First-principles data

Au6 Bi2 Ge1 (space group P-3), Mn_Bi defect, 1 in 6 by DFT (PBEsol) → electronic DOS in a window of about ±0.4 eV centered on the Fermi energy 0.359 states/eV per atom, spin polarisation in the vicinity of the Fermi level -3.68 %, net magnetic moment of the simulation cell (spin only) 4.365 μB, largest local spin magnetic moment μ_spin 4.186 μB
Mn2 Nb1 S6, O_S defect (next to 1 Mn and 2 Nb) in a sheet, 1 in 18 by HSE06 hybrid DFT (remark: doubtful: the cell isn't fully relaxed) → electronic DOS in a window of about ±0.4 eV centered on the Fermi energy 0.046 states/eV per atom, spin polarisation in the vicinity of the Fermi level 29.51 %, net magnetic moment of the simulation cell (spin only) 17 μB, largest local spin magnetic moment μ_spin 3.853 μB
C2 Hf4 N5 Zr3 (space group P1), neutral V_Hf defect (site 1 of 4), 42-atom cell by r2SCAN meta-GGA → electronic DOS in a window of about ±0.4 eV centered on the Fermi energy 0.213 states/eV per atom
Hf3 S7 Se1 Ta1 (space group P3m1) by r2SCAN meta-GGA → electronic DOS in a window of about ±0.4 eV centered on the Fermi energy 0.220 states/eV per atom
Pt5S4Se3Te3 (space group P3m1), neutral Te-on-S antisite (site 3 of 4), 45-atom cell by r2SCAN+D3(BJ) → electronic DOS in a window of about ±0.4 eV centered on the Fermi energy 0.254 states/eV per atom
Al5 Pd1 (space group I4/mcm), Ni_Pd defect, 1 in 8 by r2SCAN meta-GGA → electronic DOS in a window of about ±0.4 eV centered on the Fermi energy 0.253 states/eV per atom
As3 Mo1 Nb1 (space group C2/m), neutral V_As defect (next to 3 Mo and 1 Nb), 30-atom cell by HISS → electronic DOS in a window of about ±0.4 eV centered on the Fermi energy 0.344 states/eV per atom
Pt2CuAl (space group P4/mmm), In substituting for Pt, 1 in 16 by r2SCAN meta-GGA → electronic DOS in a window of about ±0.4 eV centered on the Fermi energy 0.232 states/eV per atom
ScZnVO4 (space group Imma) by v2-sregTM → electronic DOS in a window of about ±0.4 eV centered on the Fermi energy 0.255 states/eV per atom, spin polarisation in the vicinity of the Fermi level 99.44 %, largest local spin magnetic moment μ_spin 1.752 μB
Ag1 Cl3 F3 Te1 (space group Fmm2) by PBEsol+D3(BJ) → electronic DOS in a window of about ±0.4 eV centered on the Fermi energy 0.167 states/eV per atom
Cu8 In3 Sn1 (space group P3m1), neutral V_In defect (next to 12 Cu and 4 In), 36-atom cell by HSE06 hybrid DFT → electronic DOS in a window of about ±0.4 eV centered on the Fermi energy 0.224 states/eV per atom
Ag4 Mg8 Y1 (space group C2/m) by r2SCAN meta-GGA → electronic DOS in a window of about ±0.4 eV centered on the Fermi energy 0.467 states/eV per atom
Mn5Si3-type Y5Si3, Na_Y defect (15-fold site), 1 in 20 by r2SCAN meta-GGA → electronic DOS in a window of about ±0.4 eV centered on the Fermi energy 0.556 states/eV per atom
TiNbCAs (space group P-3m1), neutral C-on-As antisite, 32-atom cell by BEEF-vdW → electronic DOS in a window of about ±0.4 eV centered on the Fermi energy 0.337 states/eV per atom
Ge3 Rh6 Si1 Sr1 (space group P-6m2) by DFT (PBEsol) → electronic DOS in a window of about ±0.4 eV centered on the Fermi energy 0.408 states/eV per atom
gamma-trititanium pentoxide by BEEF-vdW → electronic DOS in a window of about ±0.4 eV centered on the Fermi energy 0.737 states/eV per atom
1T-vanadium disulfide (space group P-3m1) by DFT-LDA → electronic DOS in a window of about ±0.4 eV centered on the Fermi energy 0.676 states/eV per atom, spin polarisation in the vicinity of the Fermi level 1.29 %, largest local spin magnetic moment μ_spin 0.163 μB
Al3 La2 Zn5 (space group P-4m2) by DFT (PBEsol) → electronic DOS in a window of about ±0.4 eV centered on the Fermi energy 0.455 states/eV per atom
Sc3Rh4Ga (space group R-3m), neutral Sc vacancy (8-fold site), 32-atom cell by DFT (PBEsol) → electronic DOS in a window of about ±0.4 eV centered on the Fermi energy 0.327 states/eV per atom
Ca1 Pd7 Ta8 (space group Cm), middle pair by r2SCAN meta-GGA (remark: doubtful: the average over energy may be far from the value at the Fermi level itself, and can even change the other way) → electronic DOS in a window of about ±0.4 eV centered on the Fermi energy 0.708 states/eV per atom
C2 P1 Sc6 Se3 (space group P-1) by DFT (PBEsol) → electronic DOS in a window of about ±0.4 eV centered on the Fermi energy 0.226 states/eV per atom
Al2 Mo5 Ti1 (space group P-4m2) by HSE06 hybrid DFT → electronic DOS in a window of about ±0.4 eV centered on the Fermi energy 0.418 states/eV per atom
Fe3O4 (iron(II,III) oxide) (space group I41/amd) by TASK → electronic DOS in a window of about ±0.4 eV centered on the Fermi energy 0.488 states/eV per atom, spin polarisation in the vicinity of the Fermi level -100 %, largest local spin magnetic moment μ_spin 4.123 μB; vs experiment: Fe3O4 (Fd-3m): ordered moment 3.82 μB (for Fe, A site, polarized neutron diffraction)
Al6 Co1 Cu2 Ir1 (space group P3m1), neutral Cu_Co defect, 40-atom cell by DFT (PBEsol) → electronic DOS in a window of about ±0.4 eV centered on the Fermi energy 0.246 states/eV per atom